formula & case & theory & remark & result \\
\hline
180° domain wall parallel to (31$\bar{4}$0) in BN (wurtzite, P6_3mc) & IDB* structure, kink-kink separation 3.5 cells, kink-mediated wall motion using the existing kinks, ε$_{biax}$ = +2% (⊥ polar axis) & HSE06 on r²SCAN+rVV10 geometries & not checked against measurements; small changes of the gap are unreliable & calculated band gap (of a single domain, on the supercell's k-mesh) 6.7 eV; calculated band gap (with the walls, on the supercell's k-mesh) 6.7 eV; valence band edge relative to a single domain's -0.01 eV; conduction band edge relative to a single domain's -0.07 eV \\
an SnS-type monolayer of SnS & at -1% biaxial strain, relaxed from a polar start & r²SCAN+rVV10 & not checked against measurements & calculated band gap 1.8 eV \\
(Ba, F) co-doped anatase TiO$_2$ (1 Ba_Ti + 2 F_O in 16 f.u.) & most stable configuration found, cell and ions fully relaxed, P$\bar{4}$m2 symmetry & DD-PBE0 on r²SCAN+rVV10 geometries & not checked against measurements & calculated band gap 3.6 eV \\
P21/c HfO$_2$ with N substituting on 6.25% of anion sites, charge-balanced by O vacancies at 3.12% site concentration & unstrained Hf$_{32}$O$_{58}$N$_4$ supercell & HSE06 on r²SCAN+rVV10 geometries & not checked against measurements & calculated band gap (counting any defect levels) 4.6 eV \\
HfO$_2$ in the monoclinic P21/c phase & epitaxially strained to the (011) plane of the polar phase at 0% biaxial strain, in its own lowest-energy orientation & r2SCAN & not checked against measurements & calculated band gap 4.9 eV \\
wurtzite ZnS with Mg on 8.33% of the cation sites & stress-free, one quasi-random Zn44Mg4S48 cell & r2SCAN & the same calculation in HSE06 missed its lab check & calculated band gap (counting any defect levels) 2.9 eV \\
polar Pca2₁ Hf$_{0.5}$Zr$_{0.5}$O$_2$ with cation-site fractions of 12.5% Y and 12.5% Ta & stress-free, Hf$_{12}$Zr$_{12}$Y$_4$Ta$_4$O$_{64}$ SQS supercell, one configuration & HSE06 on r²SCAN+rVV10 geometries & not checked against measurements & calculated band gap (counting any defect levels) 5.2 eV \\
polar orthorhombic (Pca21) ZrO2 with Be on 3.12% of the cation sites and compensating vacancies on 1.56% of the O sites & stress-free, one quasi-random Zr31BeO63 cell & HSE06 on r²SCAN+rVV10 geometries & not checked against measurements & calculated band gap (counting any defect levels) 5.1 eV \\
perovskite CaTiO3 with 1 Al for Ti and 1 interstitial H in 8 formula units & lowest arrangement found, stress-free, space group P1 & HSE06 on r²SCAN+rVV10 geometries & not checked against measurements & calculated band gap 4.0 eV \\
Gd-doped wurtzite GaN with Gd on 8.33% of cation sites & (0001)-oriented film at 0% epitaxial strain, biaxial, one Ga$_{44}$Gd$_4$N$_{48}$ special quasirandom structure, uniform switching through the hexagonal layered (h-BN-type) phase & HSE06 on r²SCAN+rVV10 geometries & 4f levels left out & calculated band gap (at the transition state) 3.0 eV \\
B-doped wurtzite Al$_{0.67}$Sc$_{0.33}$N with B on 4.17% of cation sites & fully relaxed, one Al$_{30}$Sc$_{16}$B$_2$N$_{48}$ SQS, uniform switching through the layered hexagonal (P6_3/mmc) structure & HSE06 on r²SCAN+rVV10 geometries & - & calculated band gap (at the transition state) 2.9 eV \\
perovskite-structured CaHfO$_3$ & (110) epitaxial film at a biaxial misfit strain of 0%, P$\bar{1}$ phase & PBEsol & not checked against measurements & calculated band gap 4.4 eV \\
ZrO$_2$:Sr (Pca2₁, 3.12% cation-site substitution, 1.56% of O sites vacant for charge balance) & in-plane lattice fixed to the polar phase's (111) plane at +1% biaxial strain, most stable orientation of this phase, one Zr$_{31}$SrO$_{63}$ special quasirandom structure & HSE06 on r²SCAN+rVV10 geometries & not checked against measurements & calculated band gap (counting any defect levels) 5.1 eV \\
P42/nmc tetragonal Hf$_{0.5}$Zr$_{0.5}$O$_2$, Yb on 6.25% of cation sites, compensating O vacancies on 1.56% of O sites & stress-free, Hf$_{15}$Zr$_{15}$Yb$_2$O$_{63}$ SQS supercell, one configuration & PBEsol & not checked against measurements; 4f levels left out & calculated band gap (counting any defect levels) 4.1 eV \\
wurtzite ZnO with Mg on 66.7% of the cation sites & (0001) film at +2% biaxial strain, one quasi-random Mg32Zn16O48 cell, uniform polarization reversal through the layered hexagonal structure & HSE06 on r²SCAN+rVV10 geometries & - & calculated band gap (at the transition state) 4.1 eV \\
180° domain wall parallel to (21$\bar{3}$0) in GaN (wurtzite, P6_3mc) & IDB* structure, kink-kink separation 2.5 cells, kink-mediated wall motion using the existing kinks, ε$_{biax}$ = -4% (⊥ polar axis) & r²SCAN+rVV10 & not checked against measurements; small changes of the gap are unreliable & calculated band gap (of a single domain, on the supercell's k-mesh) 2.4 eV; calculated band gap (with the walls, on the supercell's k-mesh) 2.5 eV; valence band edge relative to a single domain's -0.02 eV; conduction band edge relative to a single domain's 0.08 eV \\
Ca-doped m-ZrO$_2$ (P21/c), 3.12 cat% Ca, with 1.56% compensating O vacancies & in-plane lattice fixed to the polar phase's (001) plane at -3% biaxial strain, most stable orientation of this phase, one Zr$_{31}$CaO$_{63}$ special quasirandom structure & r²SCAN+rVV10 & not checked against measurements & calculated band gap (counting any defect levels) 4.1 eV \\
polar o-phase of HfO$_2$ (space group Pca2_1) doped with V at 12.5% of cation sites and charge-balanced by vacancies on 3.12% of cation sites & stress-free, Hf$_{27}$V$_4$O$_{64}$ SQS supercell, one configuration & HSE06 & not checked against measurements & calculated band gap (counting any defect levels) 3.7 eV \\
wurtzite AlN with Zn on 8.33% of the cation sites and O on 8.33% of the anion sites & stress-free, one quasi-random Al44Zn4N44O4 cell, uniform polarization reversal through the layered hexagonal structure & HSE06 on r²SCAN+rVV10 geometries & - & calculated band gap (at the transition state) 4.3 eV \\
Mg/Ta co-substituted AlN in the layered hexagonal phase, kept flat, with cation-site fractions of 8.33% and 4.17%, respectively & stress-free, Al$_{42}$Mg$_4$Ta$_2$N$_{48}$ SQS supercell, one configuration & HSE06 on r²SCAN+rVV10 geometries & this method missed its lab check & calculated band gap (counting any defect levels) 2.9 eV \\
180° DW on (110) in o-Hf$_{0.5}$Zr$_{0.5}$O$_2$ (Pca21) & with the tetragonal pattern kept and the polar layers in register, cations ordered in planes that alternate along c & r²SCAN+rVV10 & not checked against measurements & calculated band gap (of a single domain, on the supercell's k-mesh) 4.5 eV; calculated band gap (with the walls, on the supercell's k-mesh) 4.3 eV; valence band edge relative to a single domain's 0.15 eV; conduction band edge relative to a single domain's -0.02 eV \\
wurtzite AlN with Sr on 4.17% of the cation sites and Sn on 4.17% of the cation sites & stress-free, one quasi-random Al44Sr2Sn2N48 cell & HSE06 & this method missed its lab check & calculated band gap (counting any defect levels) 4.2 eV \\
t-Hf$_{0.75}$Zr$_{0.25}$O$_2$ (space group P42/nmc) with uncompensated vacancies on 3.12% of the O sublattice & stress-free, Hf$_{24}$Zr$_8$O$_{62}$ SQS supercell, one configuration & HSE06 & not checked against measurements & calculated band gap (counting any defect levels) 1.8 eV \\
brookite TiO2 with 2 La for Ti and 1 O vacancy in 16 formula units & lowest arrangement found, stress-free, space group P1 & HSE06 on r²SCAN+rVV10 geometries & not checked against measurements; the brookite cell is partly reconstructed; the brookite cell's phonons weren't tested & calculated band gap 4.1 eV \\
Zn-doped zincblende AlN (12.5% cation substitution) with charge-compensating vacancies on 4.17% of the N sites & stress-free, Al$_{42}$Zn$_6$N$_{46}$ SQS supercell, one configuration & r²SCAN+rVV10 & the same calculation in HSE06 missed its lab check & calculated band gap (counting any defect levels) 1.3 eV \\
polar orthorhombic (Pca21) Hf0.5Zr0.5O2 with La on 6.25% of the cation sites and compensating vacancies on 1.56% of the O sites & (001) film at +1% biaxial strain, one quasi-random Hf15Zr15La2O63 cell & HSE06 on r²SCAN+rVV10 geometries & not checked against measurements & calculated band gap (counting any defect levels) 5.0 eV \\
AlN in the NaCl (B1) structure containing 16.7% ytterbium on the metal sites & stress-free, Al$_{40}$Yb$_8$N$_{48}$ SQS supercell, one configuration & r²SCAN+rVV10 & the same calculation in HSE06 missed its lab check; 4f levels left out & calculated band gap (counting any defect levels) 2.6 eV \\
Si-doped tetragonal ZrO$_2$ (P42/nmc, 12.5% cation substitution) with dopants sequentially filling adjacent cation planes perpendicular to the a axis of the polar phase & unstrained Zr$_{28}$Si$_4$O$_{64}$ supercell & HSE06 & not checked against measurements; the tetragonal cell is distorted, and is tetragonal only on average & calculated band gap (counting any defect levels) 5.5 eV \\
wurtzite GaN with substitutional Be (8.33% of cations) and substitutional O (8.33% of anions) & fully relaxed, one Ga$_{44}$Be$_4$N$_{44}$O$_4$ SQS, uniform switching through the layered hexagonal (P6_3/mmc) structure & HSE06 on r²SCAN+rVV10 geometries & - & calculated band gap (at the transition state) 2.9 eV \\
B1-structure Ga$_{0.75}$Sc$_{0.25}$N with O at an anion-site fraction of 12.5% and charge-compensating cation vacancies at a cation-site fraction of 4.17% & stress-free, Ga$_{34}$Sc$_{12}$N$_{42}$O$_6$ SQS supercell, one configuration & LDA & the same calculation in HSE06 missed its lab check & calculated band gap (counting any defect levels) 1.6 eV \\
rutile TiO2 with 1 Ge for Ti in 8 formula units & (110) film at 0% biaxial strain, space group C2/m & HSE06 on r²SCAN+rVV10 geometries & not checked against measurements; for one orientation of the dopants & calculated band gap 3.5 eV \\
polar Pca2₁ Hf$_{0.5}$Zr$_{0.5}$O$_2$ with cation-site fractions of 3.12% Sc and 3.12% Ta & stress-free, Hf$_{15}$Zr$_{15}$ScTaO$_{64}$ SQS supercell, one configuration & HSE06 & not checked against measurements & calculated band gap (counting any defect levels) 5.4 eV \\